Q: What does r2SCAN meta-GGA give for ScReC2 (space group R3m)?
A: The formation energy per atom is -0.39 eV per atom.

Task: estimate the r²SCAN+rVV10 result for TaCI (space group Pmmn).
Answer: formation energy per atom -0.36 eV per atom